First-principles data

With HSE06 on r²SCAN geometries, we obtain for an O atom (bonded to 1 In, 1 Ga and 1 Zn; 2.72 Å from the defect) at an O vacancy (charge 0; the missing O was bonded to 1 In, 2 Ga and 1 Zn; nearest metals In at 1.6 Å, Ga at 1.6 Å, Ga at 2.7 Å, Zn at 3.1 Å and Ga at 3.2 Å) in non-crystalline In–Ga–Zn oxide with [In]:[Ga]:[Zn] = 3:2:1 (remark: such values missed their lab check; a learned potential made the glass; the structure isn't a minimum in HSE06) a ¹⁷O quadrupolar coupling constant C_Q of 5.94 MHz. With PBE0-D3(BJ)/SMD//B3LYP-D4, we obtain for the SiH-Si + HF2⁻ reaction in water (Si–Si cleavage below the dimer, H-capped Si9 cluster of Si(100)) (3 further explicit waters, etchant at 1 mol/L, associative path) (remark: this method missed its lab check) a ΔG‡(25 °C, largest rise from reactants or any earlier minimum) of 113.0 kJ mol⁻¹ and a lg(k/s⁻¹) per bond from Eyring theory at 25 °C and c(etchant) = 1 mol/L of -7.0. With DFT-r2SCAN, we obtain for the In_C defect in C (Fd-3m) (net spin 2 μB at charge +1 and 1 μB at charge 0) (remark: such energies were too low in their lab check) a vertical transition energy for radiative electron capture, initial charge state +1 of 3.86 eV, a vertical defect-to-conduction-band transition energy, initial charge 0 of 4.05 eV, an E_em^vert (h⁺ capture, initial q = 0) of 0.31 eV and an optical ionization energy (vertical) for hole detrapping from charge +1 of 0.50 eV. With PW6B95-D3(BJ)//ωB97X-D3(BJ), we obtain for the gas-phase silylation Ni(CH2CHCH2)Cp + Si2Cl6 → Ni(SiCl3)Cp + SiCl3CH2CHCH2 (remark: not checked against measurements; a far lower saddle may exist) a 298 K activation enthalpy for the triplet channel measured from the separated-reactant asymptote of 83.3 kJ mol⁻¹.